crystal, case, functional, remark, net charge of the adsorbed species by Bader analysis [e], ΔΦ_ads [eV], top harmonic vibrational frequency of the adsorbed species [cm^-1]
MoBr4 adsorbed on H-precovered Mo(110) with 10.7 H atoms per nm², slab cell with a surface area of 1.12 nm², rev-vdW-DF2, it may split as it lands, -1.12, 0.12, 260